{"compound": "baddeleyite (zirconium dioxide)", "system": "calcium-chlorine pair (Ca_Zr–Cl_O), charge -2, spin 1/2, on the O site with 3 Zr at a mean 2.09 Å, about C1 symmetry, nucleus: Zr with 6 O at 2.05 to 2.29 Å and 1 Cl at 2.47 Å, with the most spin", "method": "r2SCAN on HSE06 geometries", "net unpaired spin inside the atomic Voronoi polyhedron [electrons]": 0.356}
{"compound": "zircon-type hafnium orthosilicate", "system": "phosphorus-phosphorus pair (P_Si–P_Si), charge +1, spin 1/2, about C1 symmetry, nucleus: P with 4 O at 1.54 Å, part of the defect, 3.47 Å from the atom with the most spin", "method": "PBEsol on HSE06 geometries", "remark": "this charge is never the stable one", "net unpaired spin inside the atomic Voronoi polyhedron [electrons]": 0.003}
{"compound": "α-Al2O3", "space_group": "R-3c", "system": "Ta on Al's site, charge -3, spin 1/2, about C1 symmetry, nucleus: Ta with 6 O at 2.10 to 2.24 Å, part of the defect and with the most spin", "method": "DD-PBE0 on HSE06 geometries", "remark": "this charge is never the stable one", "net unpaired spin inside the atomic Voronoi polyhedron [electrons]": 0.660}
{"compound": "silicon", "system": "bismuth-platinum pair (Bi_Si–Pt_Si), charge 0, spin 1/2, about Cs symmetry, nucleus: Si with 4 Si at 2.34 to 2.36 Å, 3.61 Å from the atom with the most spin, mean of 2 alike", "method": "PBEsol on HSE06 geometries", "remark": "the ground state is unsure", "net unpaired spin inside the atomic Voronoi polyhedron [electrons]": 0.018}